Calculated properties

compound; system; method; remark; result
amorphous oxide with a metal composition of In:Ga:Zn = 3:1:1; O atom (bonded to 3 In at 2.04 to 2.10 Å), quenched structure 6, no defects; r2SCAN with semicore states; "such values missed their lab check; a learned potential made the glass"; quadrupole coupling C_Q of ¹⁷O 5.45 MHz
amorphous gallium-zinc oxide (1:2 Ga:Zn); "O atom (bonded to 1 Ga and 2 Zn; 2.71 Å from the defect) at an O vacancy with one H 2.1 Å away (charge +1; as H on metal; the missing O was bonded to 3 Ga; the metals nearest to the vacant site are Ga at 1.9 Å, Ga at 2.2 Å, Ga at 2.4 Å, Zn at 2.6 Å and Zn at 2.7 Å)"; r2SCAN; "such values missed their lab check; a learned potential made the glass"; "quadrupole coupling C_Q of ¹⁷O -4.61 MHz; field-gradient asymmetry η 0.78"